DFT results

HSE06-D3(BJ)//r2SCAN+rVV10 run on Si(001)-(2×1)-Cl surface with SB steps (rebonded), reaction PH3(g) + Cl* → PH2* + HCl(g) (exchange with a surface group; the two bonds swap partners) at a surface Si atom that is rebonded to a step, 4.73 nm² cell (remark: not checked against measurements; a higher saddle may lie on the way; includes a rearrangement after desorption; the saddle covers only a later part of the step) finished: overall energy barrier including desorption (largest rise from any state to a later one) = 0.94 eV